{"formula": "hafnium(IV) oxide", "sg": "Pca2₁", "case": "vacancy–N complex (v_{O}–N_{O}), charge 0, spin 1/2, on the O site with 3 Hf at a mean 2.10 Å and the O site with 4 Hf at a mean 2.18 Å, about C1 symmetry, nucleus: Hf with 5 O at 2.03 to 2.24 Å and 1 N at 2.07 Å, 3.94 Å from the atom with the most spin", "xc": "HSE06 hybrid DFT", "remark": "hardly checked against measurements for such a metal; the electron may be partly the host's own; the orbital term is left out, and may be large; the isotropic part lacks core polarization", "¹⁷⁷Hf isotropic hyperfine parameter a_iso [MHz]": 30.1, "dipolar ¹⁷⁷Hf hyperfine coupling constant T (A∥ = a_iso + 2T) [MHz]": 5.78}
{"formula": "hafnium zirconate", "sg": "Pc", "case": "Ga at the Hf position (Ga_{Hf}), polar orthorhombic phase, Hf and Zr in alternate (001) planes, charge 0, spin 1/2, about C1 symmetry, nucleus: Hf with 7 O at 2.03 to 2.28 Å, 4.7 Å from the atom with the most spin", "xc": "HSE06 hybrid DFT", "remark": "a lower, rearranged state exists; the isotropic part lacks core polarization", "¹⁷⁷Hf isotropic hyperfine parameter a_iso [MHz]": 2.52, "dipolar ¹⁷⁷Hf hyperfine coupling constant T (A∥ = a_iso + 2T) [MHz]": 0.84}